Benchmark for BS (R-3m)

### Band gap
| source | value | notes |
|---|---|---|
| GGA-PBE | 2.72 eV | calculated |
| HSE | 3.68 eV | calculated |
| expt. | 3.1 eV | optical gap, rhombohedral (r-BS), powder, absorption onset at 400 nm, p-type, UV-vis absorption |